ordered Ta0.25Nb0.75SSe in P3m1, No. 156 / optB88-vdW (remark: doubtful) / density of states within about 0.4 eV of the Fermi energy: 0.687 states/eV per atom